NH₂- and NH-terminated a-Si₃N₄ (rearranged structure), one impact of a neutral 5 eV O atom, incident along the normal, on a line that passes 1.12 Å from N 4.2 Å below the top and 0.41 Å from Si 5.2 Å below the top, slab at 0 K / r²SCAN molecular dynamics (remark: one trajectory, not a mean; a learned potential made the glass) / largest depth attained by O along the inward normal from the uppermost host atom (negative above it): 4.41 Å / projectile–H distance of closest approach: 1.78 Å / projectile–N distance of closest approach: 1.26 Å / projectile–Si distance of closest approach: 1.44 Å
uncovered Cu(111) substrate, one impact of a neutral 25 eV O atom, incident along the normal, on a line that passes 0.71 Å from Cu at the top and 1.90 Å from Cu at the top, slab at 0 K / r²SCAN molecular dynamics (remark: one trajectory, not a mean) / largest depth attained by O along the inward normal from the uppermost host atom (negative above it): -0.48 Å / projectile–Cu distance of closest approach: 1.15 Å